DFT results

Compound & Space group & Case & Theory & Remark & Result \\
\hline
IrPtCu2Al2 & Fmm2 & - & DFT (r2SCAN) & - & density of states within about 0.2 eV of the Fermi level 0.474 states/eV per atom \\
MoTi2Ge2 & P4/mbm, No. 127 & - & HSEsol & doubtful & elastic constant C11 47.83 GPa; elastic constant C12 468.8 GPa \\
Hg2SeTe & P-4m2, No. 115 & - & DFT (r2SCAN) & - & energy relative to the I-42m order 4.117 meV/atom \\
CsK2OCl & P4/mbm & - & TPSSh & - & calculated band gap 1.83 eV \\
W3Al & Immm, No. 71 & - & DFT-PBEsol & - & volume 15.4 Å³/atom \\
ZnSn3Mg2O6 & Pm, No. 6 & - & r2SCAN-L & - & median energy of the optical transitions 5.027 eV \\
W2Ca3N6 & I4/mmm, No. 139 & under biaxial strain of -1% in the (001) plane & hybrid DFT (HSE06) & - & calculated band gap 0.00 eV \\
AlNi2Nb & P4/mmm, No. 123 & - & AM05 & doubtful & mean Fermi velocity 4.400 10⁵ m/s \\
Ba4SrCdN2Bi2 & Cmmm, No. 65 & - & DFT-PBEsol & - & formation energy -0.77 eV/atom \\
Al3GaSe6 & Cm & -1.5% biaxial strain in the (001) plane & hybrid DFT (HSE06) & doubtful & mean electron effective mass 0.39 m_e \\
Cu2AgRu & P2/m, No. 10 & under biaxial strain of +1.2% in the (001) plane & DFT-PBEsol & - & density of states within about 0.2 eV of the Fermi level 0.485 states/eV per atom; mean Fermi velocity 4.707 10⁵ m/s; energy relative to the unstrained cell 4.444 meV/atom; mean in-plane stress, positive in tension 4.381 GPa \\
BaGa4O7 & Pmn21 & - & DFT-PBEsol & - & onset of strong absorption (10 per μm) 3.963 eV; reflectance at 589 nm 10.94 %; refractive index at 589 nm 1.988; extinction coefficient at 589 nm 0.000; refractive index at 193 nm 2.110; extinction coefficient at 193 nm 0.599 \\
In2Sr6O & Fm-3m, No. 225 & - & MACE-MPA-0 (machine-learned potential) & - & volume 34.0 Å³/atom \\
LaTeO & Cmce & - & r2SCAN+rVV10 & - & density of states within about 0.4 eV of the Fermi level 0.172 states/eV per atom \\
MgSiS3 & C2/c, No. 15 & - & SevenNet-l3i5 (machine-learned potential) & - & shear modulus (Hill average) 25.80 GPa; Young's modulus (Hill average) 65.66 GPa; Poisson's ratio (Hill average) 0.272; longitudinal speed of sound in a polycrystal 5.837 km/s; transverse speed of sound in a polycrystal 3.264 km/s; elastic Debye temperature 396.1 K \\
NpSO5 & - & two-dimensional (2D) nanosheet & DFT (r2SCAN) & - & largest spin moment on one atom 0.788 μB \\